DFT results

| Crystal | System | Method | Remark | Square of the thickness-mode electromechanical coupling factor kt [%] |
|---|---|---|---|---|
| wurtzite GaN with La on 33.3% of the cation sites | (0001) film at +3% biaxial strain, one quasi-random Ga32La16N48 cell | r2SCAN+rVV10 | not checked against measurements | 3.6 |
| wurtzite AlN alloyed with Ca and Ti at 8.33% and 8.33% of the cation sites, respectively | (0001) film at -1% biaxial strain, one quasi-random Al40Ca4Ti4N48 cell | GGA-PBEsol | the same calculation in r2SCAN+rVV10 missed its lab check | 7.1 |
| wurtzite AlN alloyed with Mg and W at 25% and 8.33% of the cation sites, respectively | stress-free, one quasi-random Al32Mg12W4N48 cell | GGA-PBEsol | the same calculation in r2SCAN+rVV10 missed its lab check; the gap is narrow, which makes responses unsure | 13.0 |
| wurtzite GaN with 8.33% B on the cation sublattice | stress-free, one quasi-random Ga44B4N48 cell | LDA | not checked against measurements | 1.1 |
| wurtzite Zn0.67Mg0.33O with In on 8.33% of the cation sites and compensating vacancies on 4.17% of the cation sites | stress-free, one quasi-random Zn26Mg16In4O48 cell | GGA-PBEsol | not checked against measurements | 32.9 |
| wurtzite AlN with Mg on 16.7% of the cation sites and V on 8.33% of the cation sites | stress-free, one quasi-random Al36Mg8V4N48 cell | GGA-PBEsol | the same calculation in r2SCAN+rVV10 missed its lab check | 9.3 |
| wurtzite GaN with 33.3% Y on the cation sublattice | (0001) film at +1% biaxial strain, one quasi-random Ga32Y16N48 cell | r²SCAN | not checked against measurements | 11.9 |
| wurtzite GaN with 2.08% B on the cation sublattice | stress-free, one quasi-random Ga47BN48 cell | HSE | not checked against measurements | 1.5 |
| wurtzite ZnO alloyed with Li and Al at 25% and 25% of the cation sites, respectively | stress-free, one quasi-random Zn24Li12Al12O48 cell | HSE | not checked against measurements | 9.5 |
| wurtzite AlN with 8.33% La on the cation sublattice | (0001) film at -2% biaxial strain, one quasi-random Al44La4N48 cell | r2SCAN+rVV10 | this method missed its lab check | 3.5 |
| wurtzite AlN with 16.7% In on the cation sublattice | (0001) film at -3% biaxial strain, one quasi-random Al40In8N48 cell | LDA | the same calculation in r2SCAN+rVV10 missed its lab check | 2.6 |
| wurtzite AlN alloyed with B and Lu at 4.17% and 4.17% of the cation sites, respectively | stress-free, one quasi-random Al44B2Lu2N48 cell | LDA | the same calculation in r2SCAN+rVV10 missed its lab check | 8.0 |
| wurtzite AlN with Sc on 16.7% of the cation sites | (0001) film at +3% biaxial strain, one quasi-random Al40Sc8N48 cell | GGA-PBEsol | the same calculation in r2SCAN+rVV10 missed its lab check | 30.8 |
| wurtzite GaN with 41.7% Gd on the cation sublattice | stress-free, one quasi-random Ga28Gd20N48 cell | GGA-PBEsol | not checked against measurements | 9.7 |
| wurtzite AlN with Zn on 16.7% of the cation sites and Ti on 16.7% of the cation sites | (0001) film at +1% biaxial strain, one quasi-random Al32Zn8Ti8N48 cell | r2SCAN+rVV10 | this method missed its lab check | 10.6 |
| wurtzite-type GaN | (0001) film at +3% biaxial strain | LDA | not checked against measurements | 3.8 |
| wurtzite ZnO with 50% Mg on the cation sublattice | (0001) film at +2% biaxial strain, one quasi-random Zn24Mg24O48 cell | GGA-PBEsol | not checked against measurements | 28.0 |
| wurtzite Al0.67Sc0.33N with 25% Ga on the cation sublattice | stress-free, one quasi-random Al20Sc16Ga12N48 cell | GGA-PBEsol | the same calculation in r2SCAN+rVV10 missed its lab check | 17.2 |
| wurtzite Al0.67Sc0.33N with 16.7% B on the cation sublattice | (0001) film at +3% biaxial strain, one quasi-random Al24Sc16B8N48 cell | LDA | the same calculation in r2SCAN+rVV10 missed its lab check | 26.3 |
| wurtzite AlN with Mg on 16.7% of the cation sites and Ti on 16.7% of the cation sites | (0001) film at +1% biaxial strain, one quasi-random Al32Mg8Ti8N48 cell | r²SCAN | the same calculation in r2SCAN+rVV10 missed its lab check | 15.6 |
| wurtzite Al0.67Sc0.33N with Hf on 4.17% of the cation sites and C on 4.17% of the anion sites | stress-free, one quasi-random Al30Sc16Hf2C2N46 cell | GGA-PBEsol | the same calculation in r2SCAN+rVV10 missed its lab check | 28.4 |
| cation-deficient wurtzite GaN with 2.08% of cation sites vacant to compensate Ge on 6.25% of cation sites | stress-free, one quasi-random Ga44Ge3N48 cell | r²SCAN | not checked against measurements | 1.5 |
| wurtzite AlN alloyed with B and Gd at 12.5% and 12.5% of the cation sites, respectively | stress-free, one quasi-random Al36B6Gd6N48 cell | HSE | the same calculation in r2SCAN+rVV10 missed its lab check | 8.3 |
| wurtzite-type GaN doped with zinc on 2.08% of the cation sites and oxygen on 2.08% of the anion sites | stress-free, one quasi-random Ga47ZnN47O cell | HSE | not checked against measurements | 1.7 |
| wurtzite Al0.83Sc0.17N with 4.17% La on the cation sublattice | stress-free, one quasi-random Al38Sc8La2N48 cell | GGA-PBEsol | the same calculation in r2SCAN+rVV10 missed its lab check | 11.4 |
| wurtzite AlN alloyed with Mg and Zr at 8.33% and 8.33% of the cation sites, respectively | (0001) film at -3% biaxial strain, one quasi-random Al40Mg4Zr4N48 cell | GGA-PBEsol | the same calculation in r2SCAN+rVV10 missed its lab check | 5.0 |
| Sc-substituted wurtzite GaN (25% of all cation sites) with neighboring c-plane cation layers filled one by one | stress-free, Ga36Sc12N48 cell | r2SCAN+rVV10 | not checked against measurements | 2.0 |
| La-substituted wurtzite AlN (16.7% of all cation sites) with neighboring c-plane cation layers filled one by one | stress-free, Al40La8N48 cell | LDA | the same calculation in r2SCAN+rVV10 missed its lab check | 7.5 |
| cation-deficient wurtzite Zn0.67Mg0.33O with 2.08% of cation sites vacant to compensate Sc on 4.17% of cation sites | stress-free, one quasi-random Zn29Mg16Sc2O48 cell | r2SCAN+rVV10 | not checked against measurements; functionals disagree widely | 20.7 |
| wurtzite AlN alloyed with Li and Si at 2.08% and 4.17% of the cation sites, respectively | stress-free, one quasi-random Al45Si2LiN48 cell | r2SCAN+rVV10 | this method missed its lab check | 7.0 |
| wurtzite GaN with La on 25% of the cation sites | stress-free, one quasi-random Ga36La12N48 cell | r2SCAN+rVV10 | not checked against measurements | 2.7 |
| cation-deficient wurtzite AlN with 2.08% of cation sites vacant to compensate Zr on 6.25% of cation sites | stress-free, one quasi-random Al44Zr3N48 cell | r2SCAN+rVV10 | this method missed its lab check | 11.7 |